With r2SCAN+D3(BJ), we obtain for BeZn3O4 in P-4m2 (remark: without LO-TO splitting) a highest optical phonon frequency at Γ of 794 cm⁻¹.

With PBEsol, we obtain for Cu2HgSiSeTe3 in Cm, #8 ([100] axis strained by -3.6%, remaining dimensions unchanged) (remark: without LO-TO splitting) a highest optical phonon frequency at Γ of 385 cm⁻¹.